Simulation summary

PBEsol predicts that Cd₂STe (P3m1) ((0001) plane strained biaxially by -0.75%) (remark: doubtful: the gap is so narrow that the bands may be crossed or inverted) has a calculated minimum direct band gap of 0.031 eV.
AM05 predicts that Cd₂GeO₆Ti (R3) has a calculated minimum direct band gap of 2.481 eV.
LAK predicts that KInSn2O6 (I-42m) (at 4 GPa) has a calculated minimum direct band gap of 1.254 eV.
PBE0 predicts that Bi2PbHfO6 (R-3) (at 3 GPa) has a calculated minimum direct band gap of 2.995 eV.